DFT results

amorphous indium gallium zinc oxide with an atomic ratio of In:Ga:Zn = 2:1:1, O atom (neighbours Ga at 1.85 Å (which has 4 O), Zn at 1.99 Å (4 O), In at 2.07 Å (4 O); 2.1 Å from the defect) at an O vacancy (charge +2; the missing O was bonded to 2 In and 1 Zn; nearest metals In at 2.5 Å, In at 2.5 Å, Zn at 2.6 Å, Ga at 2.7 Å and Ga at 3.4 Å) / LAK on r²SCAN geometries (remark: such values missed their lab check; a learned potential made the glass) / quadrupole coupling C_Q of ¹⁷O: 4.58 MHz / field-gradient asymmetry η: 0.32
InGaZnO4 (amorphous, low density, 5.53 g/cm³), O atom (bonded to 1 In, 1 Ga and 1 Zn; to 1 In, 2 Ga and 1 Zn without the defect; 2.77 Å from the defect) at an O vacancy (charge 0; the missing O was bonded to 1 In, 1 Ga and 1 Zn; nearest metals Ga at 1.6 Å, In at 1.8 Å, Zn at 1.9 Å, Zn at 3.1 Å and Zn at 3.1 Å) / r²SCAN (remark: such values missed their lab check; a learned potential made the glass; includes a lasting rearrangement of the glass) / quadrupole coupling C_Q of ¹⁷O: 4.62 MHz / field-gradient asymmetry η: 0.31